With RPBE on r2SCAN+rVV10 geometries, we obtain for a zero-bias junction of w-ZnO(0001) with C-terminated TaC(111) on both sides (8 cation layers thick, rock-salt TaC strained to match the film, abrupt interfaces, single domain) (remark: the same calculation in HSE06 missed its lab check; carriers spilled into the film in r2SCAN+rVV10, so barriers and fields reflect a pinned band edge, not the interface) an electron Schottky barrier height with polarization pointing away from the interface of -1.21 eV, an n-type SBH (polarization into the interface) of 0.44 eV, a φBp at the interface where P points from the electrode into the film of 2.12 eV and a hole Schottky barrier height with polarization pointing toward the interface of 0.47 eV.
With LDA on r2SCAN+rVV10 geometries, we obtain for (001)-oriented m-ZrO2 (P21/c) between two platinum (110) electrodes shorted to each other (8 cation monolayers, lattice of the polar phase, twofold axis a pointing along the polar phase's long axis, fcc Pt pseudomorphically strained to the film, abrupt interfaces, one domain) (remark: the same calculation in HSE06 missed its lab check; the electrode is strained by up to 5.3%; an electrode reconstructed) an electron injection barrier (average of top and bottom contacts) of 1.44 eV and an average p-type Schottky barrier height of the two interfaces of 2.17 eV.
Calculations on an orthorhombic (Pca2_1) ZrO2(111) ferroelectric capacitor with Ru(0001) electrodes at zero bias (6 cation planes thick, hcp Ru strained to fit the film, abrupt single-domain model, polarization counted from cubic fluorite, with 1/2 O removed and 1/2 F added for each outermost cation at its top interface, polarized away from the top interface) with TASK on r2SCAN+rVV10 geometries (remark: the same calculation in HSE06 missed its lab check) yield an electron Schottky barrier height with polarization pointing away from the interface of 1.73 eV, an n-type SBH (polarization into the interface) of 2.22 eV, a φBp at the interface where P points from the electrode into the film of 3.35 eV and a hole Schottky barrier height with polarization pointing toward the interface of 2.86 eV.
Calculations on a wurtzite Al0.67Sc0.33N(0001) thin-film capacitor with its top and bottom Mo(110) electrodes shorted together (8 cation planes thick, ordered alloy with zigzag chains of the rarer cation, bcc Mo strained to fit the film, abrupt single-domain model, with 1/3 N added for each outermost cation at its top interface, polarized toward the top interface) with RPBE on r2SCAN+rVV10 geometries (remark: the same calculation in HSE06 missed its lab check) yield an electron Schottky barrier height with polarization pointing away from the interface of 0.91 eV, an n-type SBH (polarization into the interface) of 1.41 eV, a φBp at the interface where P points from the electrode into the film of 2.10 eV and a hole Schottky barrier height with polarization pointing toward the interface of 1.60 eV.
With PBEsol with a finer k-mesh on r2SCAN+rVV10 geometries, we obtain for a shorted capacitor of monoclinic (P21/c) HfO2 (001) between RuAl(110) electrodes (8 cation planes thick, clamped to the polar phase's lattice, twofold axis a along the polar phase's long axis, CsCl-type RuAl strained to fit the film, abrupt single-domain model) (remark: the same calculation in HSE06 missed its lab check) an electron injection barrier (average of top and bottom contacts) of 1.29 eV and an average p-type Schottky barrier height of the two interfaces of 2.77 eV.
Calculations on a zero-bias junction of w-Al0.67Sc0.33N(0001) with Ti-terminated TiN(111) on both sides (8 cation planes thick, ordered alloy with zigzag chains of the minority cation, rock-salt TiN strained to the film, abrupt single-domain model, Nb replacing the metal in the electrode's first plane at the top interface, P pointing away from the top interface) with TASK on r2SCAN+rVV10 geometries (remark: the same calculation in HSE06 missed its lab check; the electrode is strained by up to 5.6%) yield an electron Schottky barrier height with polarization pointing away from the interface of 1.01 eV, an n-type SBH (polarization into the interface) of 2.11 eV, a φBp at the interface where P points from the electrode into the film of 3.02 eV and a hole Schottky barrier height with polarization pointing toward the interface of 1.92 eV.
With spin-polarized r2SCAN+rVV10 on geometries relaxed without spin, we obtain for an orthorhombic (Pca2_1) Hf0.5Zr0.5O2(001) ferroelectric capacitor with Mo(110) electrodes at zero bias (8 cation layers thick, ordered cation sublattice, bcc Mo matched to the film's in-plane cell, single-domain model with abrupt interfaces, polarization taken relative to cubic fluorite, Ti-substituted first electrode plane at the top interface, polarization pointing away from that interface) (remark: the same calculation in HSE06 missed its lab check) an electron Schottky barrier height with polarization pointing away from the interface of 1.07 eV, an n-type SBH (polarization into the interface) of 1.63 eV, a φBp at the interface where P points from the electrode into the film of 3.54 eV and a hole Schottky barrier height with polarization pointing toward the interface of 2.99 eV.
With RPBE on r2SCAN+rVV10 geometries, we obtain for a shorted capacitor of tetragonal (P4mm) KNbO3 (001) between V(001) electrodes (16 cation planes thick, ending in NbO2 below and KO above, bcc V strained to fit the film, abrupt single-domain model, polarized away from the top interface, reached by spontaneous reversal from the opposite polarity) (remark: the same calculation in HSE06 missed its lab check; the electrode is strained by up to 5.8%; sensitive to the k-mesh; carriers spilled into the film in r2SCAN+rVV10, so barriers and fields reflect a pinned band edge, not the interface) an electron Schottky barrier height with polarization pointing away from the interface of -0.39 eV, an n-type SBH (polarization into the interface) of -0.25 eV, a φBp at the interface where P points from the electrode into the film of 2.03 eV and a hole Schottky barrier height with polarization pointing toward the interface of 1.89 eV.
With spin-polarized r2SCAN+rVV10 on geometries relaxed without spin, we obtain for a shorted capacitor of tetragonal (P4mm) PbTiO3 (001) between Ru-ended RuAl(001) electrodes (16 cation planes thick, ending in TiO2 below and PbO above, CsCl-type RuAl strained to fit the film, abrupt single-domain model, polarized toward the top interface) (remark: the same calculation in HSE06 missed its lab check; the electrode is strained by up to 8.0%) an electron Schottky barrier height with polarization pointing away from the interface of 0.80 eV, an n-type SBH (polarization into the interface) of 0.54 eV, a φBp at the interface where P points from the electrode into the film of 1.23 eV and a hole Schottky barrier height with polarization pointing toward the interface of 1.49 eV.
Calculations on a zero-bias junction of w-AlN(0001) with Ti-terminated TiN(111) on both sides (8 cation planes thick, rock-salt TiN strained to fit the film, abrupt single-domain model, with 2/3 N added for each outermost cation at its top interface, polarized toward the top interface) with r2SCAN+rVV10 (remark: the same calculation in HSE06 missed its lab check) yield an electron Schottky barrier height with polarization pointing away from the interface of 2.12 eV, an n-type SBH (polarization into the interface) of 2.96 eV, a φBp at the interface where P points from the electrode into the film of 2.83 eV and a hole Schottky barrier height with polarization pointing toward the interface of 1.99 eV.
Calculations on a ferroelectric o-phase (Pca21) Hf0.5Zr0.5O2 (001) layer between two grounded N-terminated TiN (111) contacts (film of 8 cation layers, ordered alloy, rock-salt TiN strained to the film lattice, abrupt monodomain model, polarization zero in cubic fluorite, O deficit of 1/2 per outermost cation at the top interface, polarization pointing toward the top interface) with TASK on r2SCAN+rVV10 geometries (remark: the same calculation in HSE06 missed its lab check; an electrode reconstructed) yield an electron Schottky barrier height with polarization pointing away from the interface of 2.91 eV, an n-type SBH (polarization into the interface) of 3.09 eV, a φBp at the interface where P points from the electrode into the film of 2.46 eV and a hole Schottky barrier height with polarization pointing toward the interface of 2.28 eV.
With spin-polarized r2SCAN+rVV10 on geometries relaxed without spin, we obtain for a NiAl(001)/PbZr0.5Ti0.5O3(001)/NiAl(001) capacitor (P4mm film, Ni-terminated electrodes) under short-circuit boundary conditions (17 cation planes thick, ending in PbO, ordered alloy, CsCl-type NiAl strained to fit the film, abrupt single-domain model) (remark: the same calculation in HSE06 missed its lab check) an electron Schottky barrier height with polarization pointing away from the interface of 1.51 eV, an n-type SBH (polarization into the interface) of 0.76 eV, a φBp at the interface where P points from the electrode into the film of 1.30 eV and a hole Schottky barrier height with polarization pointing toward the interface of 2.05 eV.
Calculations on a shorted capacitor of wurtzite Al0.67Sc0.33N (0001) on Ti-ended TiN(111) and under W(110) (8 cation planes thick, ordered alloy with zigzag chains of the rarer cation, rock-salt TiN and bcc W strained to fit the film, abrupt single-domain model, polarized away from the top interface) with PBEsol on r2SCAN+rVV10 geometries (remark: the same calculation in HSE06 missed its lab check; the bottom electrode is strained by up to 5.6%) yield an electron Schottky barrier height with polarization pointing away from the interface of 0.81 eV, an n-type SBH (polarization into the interface) of 1.51 eV, a φBp at the interface where P points from the electrode into the film of 2.09 eV and a hole Schottky barrier height with polarization pointing toward the interface of 1.39 eV.
With HSE06 band edges on the r2SCAN+rVV10 line-up, we obtain for an orthorhombic (Pca2_1) Hf0.5Zr0.5O2(001) ferroelectric capacitor with W(110) electrodes at zero bias (8 cation layers thick, ordered cation sublattice, bcc W matched to the film's in-plane cell, single-domain model with abrupt interfaces, polarization taken relative to cubic fluorite, Ti-substituted first electrode plane at the top interface, polarization pointing away from that interface) (remark: this method missed its lab check) an electron Schottky barrier height with polarization pointing away from the interface of 1.58 eV, an n-type SBH (polarization into the interface) of 2.47 eV, a φBp at the interface where P points from the electrode into the film of 4.20 eV and a hole Schottky barrier height with polarization pointing toward the interface of 3.32 eV.
Calculations on a shorted capacitor of wurtzite Al0.67Sc0.33N (0001) between Pt(111) electrodes (8 cation planes thick, ordered alloy with zigzag chains of the rarer cation, fcc Pt strained to fit the film, abrupt single-domain model, with W in place of the metal of the electrode's first plane at its top interface, polarized away from the top interface) with LDA on r2SCAN+rVV10 geometries (remark: the same calculation in HSE06 missed its lab check) yield an electron Schottky barrier height with polarization pointing away from the interface of 0.47 eV, an n-type SBH (polarization into the interface) of 1.90 eV, a φBp at the interface where P points from the electrode into the film of 2.41 eV and a hole Schottky barrier height with polarization pointing toward the interface of 0.98 eV.
Calculations on a short-circuited Pt(111)/Hf0.5Zr0.5O2(111)/Pt(111) capacitor with the film in the ferroelectric Pca2_1 phase (ferroelectric: ordered alloy, 8 cation layers, single domain, electrodes: FCC Pt strained to the ferroelectric, interfaces: abrupt, polarization reference: cubic fluorite) with PBEsol on r2SCAN+rVV10 geometries (remark: the same calculation in HSE06 missed its lab check; an electrode reconstructed) yield an electron Schottky barrier height with polarization pointing away from the interface of 2.11 eV, an n-type SBH (polarization into the interface) of 2.09 eV, a φBp at the interface where P points from the electrode into the film of 1.91 eV and a hole Schottky barrier height with polarization pointing toward the interface of 1.93 eV.
Calculations on a shorted capacitor of polar (Pca21) Hf0.5Zr0.5O2 (111) between Ir(111) electrodes (6 cation planes thick, ordered alloy, fcc Ir strained to fit the film, abrupt single-domain model, polarization counted from cubic fluorite, with 1/2 O removed for each outermost cation at its top interface, polarized away from the top interface) with PBEsol on r2SCAN+rVV10 geometries (remark: the same calculation in HSE06 missed its lab check) yield an electron Schottky barrier height with polarization pointing away from the interface of 1.70 eV, an n-type SBH (polarization into the interface) of 1.95 eV, a φBp at the interface where P points from the electrode into the film of 2.30 eV and a hole Schottky barrier height with polarization pointing toward the interface of 2.05 eV.
Calculations on a ferroelectric o-phase (Pca21) Hf0.5Zr0.5O2 (001) layer between two grounded O-terminated RuO2 (100) contacts (8 cation planes thick, ordered alloy, rutile RuO2 strained to fit the film, abrupt single-domain model, polarization counted from cubic fluorite, with 1/2 N added for each outermost cation at its top interface, polarized away from the top interface) with spin-polarized r2SCAN+rVV10 on geometries relaxed without spin (remark: the same calculation in HSE06 missed its lab check; sensitive to spin) yield an electron Schottky barrier height with polarization pointing away from the interface of 3.39 eV, an n-type SBH (polarization into the interface) of 1.94 eV, a φBp at the interface where P points from the electrode into the film of 1.20 eV and a hole Schottky barrier height with polarization pointing toward the interface of 2.65 eV.
With HSE06 band edges on the r2SCAN+rVV10 line-up, we obtain for an orthorhombic (Pca2_1) Hf0.5Zr0.5O2(001) ferroelectric capacitor with Ni(111) electrodes at zero bias (ferroelectric: ordered alloy, 8 cation layers, single domain, electrodes: FCC Ni strained to the ferroelectric, interfaces: abrupt, polarization reference: cubic fluorite) (remark: this method missed its lab check) an electron Schottky barrier height with polarization pointing away from the interface of 2.19 eV, an n-type SBH (polarization into the interface) of 2.89 eV, a φBp at the interface where P points from the electrode into the film of 3.59 eV and a hole Schottky barrier height with polarization pointing toward the interface of 2.89 eV.
Calculations on a shorted capacitor of polar (Pca21) ZrO2 (001) between NiO2-ended LaNiO3(001) electrodes (8 cation planes thick, cubic perovskite LaNiO3 strained to fit the film, abrupt single-domain model, polarization counted from cubic fluorite) with PBEsol on r2SCAN+rVV10 geometries (remark: the same calculation in HSE06 missed its lab check; the electrode is strained by up to 5.7%; an electrode reconstructed; sensitive to spin; carriers spilled into the film in r2SCAN+rVV10, so barriers and fields reflect a pinned band edge, not the interface) yield an electron Schottky barrier height with polarization pointing away from the interface of 3.72 eV, an n-type SBH (polarization into the interface) of 3.74 eV, a φBp at the interface where P points from the electrode into the film of 0.13 eV and a hole Schottky barrier height with polarization pointing toward the interface of 0.12 eV.
With PBEsol on r2SCAN+rVV10 geometries, we obtain for a shorted capacitor of tetragonal (P4mm) PbZr0.5Ti0.5O3 (001) between Co-ended CoAl(001) electrodes (17 cation planes thick, ending in (Zr,Ti)O2, ordered alloy, CsCl-type CoAl strained to fit the film, abrupt single-domain model) (remark: the same calculation in HSE06 missed its lab check; sensitive to spin; a band edge is near the Fermi level in r2SCAN+rVV10, so carriers may spill into the film) an electron Schottky barrier height with polarization pointing away from the interface of 1.15 eV, an n-type SBH (polarization into the interface) of 0.01 eV, a φBp at the interface where P points from the electrode into the film of 1.26 eV and a hole Schottky barrier height with polarization pointing toward the interface of 2.40 eV.
Calculations on an orthorhombic (Pca2_1) HfO2(001) ferroelectric capacitor with Mo(110) electrodes at zero bias (8 cation planes thick, bcc Mo strained to fit the film, abrupt single-domain model, polarization counted from cubic fluorite, with 1/2 O added for each outermost cation at its top interface, polarized away from the top interface) with PBEsol on r2SCAN+rVV10 geometries (remark: the same calculation in HSE06 missed its lab check) yield an electron Schottky barrier height with polarization pointing away from the interface of 1.50 eV, an n-type SBH (polarization into the interface) of 2.10 eV, a φBp at the interface where P points from the electrode into the film of 2.91 eV and a hole Schottky barrier height with polarization pointing toward the interface of 2.31 eV.
With HSE06 band edges on the r2SCAN+rVV10 line-up, we obtain for a shorted capacitor of polar (Pca21) ZrO2 (001) between Mo(110) electrodes (8 cation planes thick, bcc Mo strained to fit the film, abrupt single-domain model, polarization counted from cubic fluorite, with 1 O removed for each outermost cation at its top interface, polarized toward the top interface) (remark: this method missed its lab check) an electron Schottky barrier height with polarization pointing away from the interface of 1.70 eV, an n-type SBH (polarization into the interface) of 0.84 eV, a φBp at the interface where P points from the electrode into the film of 3.85 eV and a hole Schottky barrier height with polarization pointing toward the interface of 4.71 eV.
Calculations on a shorted capacitor of polar (Pca21) Hf0.5Zr0.5O2 (001) on Ti-ended TiN(111) and under Mo(110) (8 cation planes thick, ordered alloy, rock-salt TiN and bcc Mo strained to fit the film, abrupt single-domain model, polarization counted from cubic fluorite, polarized away from the top interface) with LDA on r2SCAN+rVV10 geometries (remark: the same calculation in HSE06 missed its lab check; the film became distorted at an interface) yield an electron Schottky barrier height with polarization pointing away from the interface of 1.21 eV, an n-type SBH (polarization into the interface) of 0.27 eV, a φBp at the interface where P points from the electrode into the film of 2.74 eV and a hole Schottky barrier height with polarization pointing toward the interface of 3.67 eV.
Calculations on an orthorhombic (Pca2_1) HfO2(001) ferroelectric capacitor with W(110) electrodes at zero bias (8 cation planes, bcc W electrodes strained to the film, abrupt interfaces, single domain, P relative to cubic fluorite, top interface with 1/2 O removed and 1/2 N added per outermost cation, P pointing toward the top interface) with TASK on r2SCAN+rVV10 geometries (remark: the same calculation in HSE06 missed its lab check) yield an electron Schottky barrier height with polarization pointing away from the interface of 2.17 eV, an n-type SBH (polarization into the interface) of 1.78 eV, a φBp at the interface where P points from the electrode into the film of 3.66 eV and a hole Schottky barrier height with polarization pointing toward the interface of 4.04 eV.
Calculations on a shorted capacitor of tetragonal (P4mm) PbZr0.5Ti0.5O3 (001) between Cu(001) electrodes (16 cation planes thick, ending in (Zr,Ti)O2 below and PbO above, ordered alloy, fcc Cu strained to fit the film, single domain, polarized toward the top interface) with HSE06 band edges on the r2SCAN+rVV10 line-up (remark: this method missed its lab check) yield an electron Schottky barrier height with polarization pointing away from the interface of 1.71 eV, an n-type SBH (polarization into the interface) of 1.23 eV, a φBp at the interface where P points from the electrode into the film of 1.83 eV and a hole Schottky barrier height with polarization pointing toward the interface of 2.31 eV.
With PBEsol on r2SCAN+rVV10 geometries, we obtain for a shorted capacitor of tetragonal (P4mm) BaTiO3 (001) between Fe(001) electrodes (16 cation planes thick, ending in TiO2 below and BaO above, bcc Fe strained to fit the film, abrupt single-domain model, polarized away from the top interface, reached by spontaneous reversal from the opposite polarity) (remark: the same calculation in HSE06 missed its lab check; carriers spilled into the film in r2SCAN+rVV10, so barriers and fields reflect a pinned band edge, not the interface) an electron Schottky barrier height with polarization pointing away from the interface of -0.13 eV, an n-type SBH (polarization into the interface) of -0.18 eV, a φBp at the interface where P points from the electrode into the film of 1.95 eV and a hole Schottky barrier height with polarization pointing toward the interface of 2.00 eV.
With HSE06 band edges on the r2SCAN+rVV10 line-up, we obtain for a shorted capacitor of tetragonal (P4mm) BaTiO3 (001) between Pt(001) electrodes (17 cation planes thick, ending in BaO, fcc Pt strained to fit the film, abrupt single-domain model, with Pb in place of all the outermost cations at its top interface, polarized toward the top interface) (remark: this method missed its lab check) an electron Schottky barrier height with polarization pointing away from the interface of 1.04 eV, an n-type SBH (polarization into the interface) of 0.99 eV, a φBp at the interface where P points from the electrode into the film of 2.30 eV and a hole Schottky barrier height with polarization pointing toward the interface of 2.35 eV.
With r2SCAN+rVV10, we obtain for a shorted capacitor of tetragonal (P42/nmc) HfO2 (100) between O-ended RuO2(100) electrodes (8 cation planes thick, clamped to the polar phase's lattice, pseudocubic indices, fourfold axis in the plane along the polar phase's long axis, rutile RuO2 strained to fit the film, abrupt single-domain model) (remark: the same calculation in HSE06 missed its lab check; the film's middle turned polar; an electrode reconstructed) an electron injection barrier (average of top and bottom contacts) of 3.12 eV and an average p-type Schottky barrier height of the two interfaces of 1.85 eV.
With PBEsol with a finer k-mesh on r2SCAN+rVV10 geometries, we obtain for an orthorhombic (Pca2_1) HfO2(111) ferroelectric capacitor with Ru(0001) electrodes at zero bias (6 cation planes thick, hcp Ru strained to fit the film, abrupt single-domain model, polarization counted from cubic fluorite, with 1 O added for each outermost cation at its top interface, polarized away from the top interface) (remark: the same calculation in HSE06 missed its lab check) an electron Schottky barrier height with polarization pointing away from the interface of 2.53 eV, an n-type SBH (polarization into the interface) of 2.00 eV, a φBp at the interface where P points from the electrode into the film of 1.76 eV and a hole Schottky barrier height with polarization pointing toward the interface of 2.29 eV.
With HSE06 band edges on the r2SCAN+rVV10 line-up, we obtain for a (001)-oriented ferroelectric KNbO3 film (P4mm) sandwiched between short-circuited VN(001) electrodes (17 cation planes thick, ending in KO, rock-salt VN strained to fit the film, started as one domain, polarity named as it started) (remark: this method missed its lab check; the film split into two opposed domains, so its polarization and field are only means; carriers spilled into the film in r2SCAN+rVV10, so barriers and fields reflect a pinned band edge, not the interface; rough, as the potential in the film isn't linear) an electron Schottky barrier height with polarization pointing away from the interface of -0.29 eV, an n-type SBH (polarization into the interface) of -0.31 eV, a φBp at the interface where P points from the electrode into the film of 3.16 eV and a hole Schottky barrier height with polarization pointing toward the interface of 3.18 eV.
Calculations on a shorted capacitor of tetragonal (P4mm) BaTiO3 (001) between Ru(0001) electrodes (11 cation planes thick, ending in TiO2, hcp Ru strained to fit the film, abrupt single-domain model) with PBEsol with a finer k-mesh on r2SCAN+rVV10 geometries (remark: the same calculation in HSE06 missed its lab check; carriers spilled into the film in r2SCAN+rVV10, so barriers and fields reflect a pinned band edge, not the interface) yield an electron Schottky barrier height with polarization pointing away from the interface of -0.02 eV, an n-type SBH (polarization into the interface) of -0.29 eV, a φBp at the interface where P points from the electrode into the film of 1.81 eV and a hole Schottky barrier height with polarization pointing toward the interface of 2.08 eV.